Calculated properties

According to hybrid DFT (HSE06), Na2Mg2NiGa4Al18Ti2O41 (C2/m) has a calculated direct gap E<sub>g</sub>^dir of 3.97 eV. According to DFT (r2SCAN), CaZr(PO4)2 (Pnma) has a volume per atom of 12.8 Å^3/atom. According to DFT (r2SCAN), Bi<sub>2</sub>BeTa<sub>2</sub>O<sub>9</sub> (Cc, no. 9) has a ρ of 8.73 g/cm³, a decomposition energy (negative if stable) of 82 meV atom⁻¹ and a cohesive energy E<sub>c</sub> of 5.98 eV per atom. At the hybrid DFT (HSE06) level, Na2O2 (Cmce) shows a calculated direct gap E<sub>g</sub>^dir of 4.73 eV. According to DFT (r2SCAN), Ni<sub>9</sub>Pd<sub>4</sub>SiTe<sub>25</sub> (P3, no. 143) has a volume per atom of 23.8 Å^3/atom. According to DFT (r2SCAN), PuV<sub>2</sub>O<sub>7</sub> (Pa-3, no. 205) has a ρ of 3.89 g/cm³, a decomposition energy (negative if stable) of 3 meV atom⁻¹ and a cohesive energy E<sub>c</sub> of 6.05 eV per atom. At the r2SCAN+U level, NiTeO<sub>3</sub> (nickel tellurite) (P6<sub>3</sub>22, no. 182) shows an E<sub>form</sub> of -1.21 eV per atom. At the DFT (r2SCAN) level, YHfSb (I4/mmm, no. 139) shows an E<sub>form</sub> of -0.83 eV per atom. At the DFT (r2SCAN) level, a (0 6 1)-oriented CoPt surface (Cmcm, no. 63) shows a specific surface energy of 1.96 J/m². At the DFT (r2SCAN) level, NaMg<sub>6</sub>Hf<sub>6</sub>VB<sub>28</sub> (P6/m, no. 175) shows an E<sub>form</sub> of -0.54 eV per atom. At the DFT (r2SCAN) level, a (0001)-oriented BeMoN<sub>2</sub> surface (R3m, no. 160) (remark: may be polar) shows a specific surface energy of 2.32 J/m². At the DFT (PBEsol) level, Ta7Rh23Pt10 (P-6m2) shows a bulk elastic modulus of 290 GPa. At the hybrid DFT (HSE06) level, Na<sub>11</sub>LiNb<sub>4</sub>O<sub>15</sub>(O<sub>2</sub>) (Cm, no. 8) shows an E<sub>form</sub> of -2.17 eV per atom. At the DFT (r2SCAN) level, K<sub>2</sub>BaCaH<sub>6</sub> (P2<sub>1</sub>/c, no. 14) shows a magnetization M of 0.00 μB per atom. According to r2SCAN+rVV10, the (001) surface of Ti27S52 (C2) has a work function of 5.71 eV. At the DFT (r2SCAN) level, LiRh<sub>5</sub>In<sub>4</sub> (C2/m, no. 12) shows a magnetization M of 0.00 μB per atom.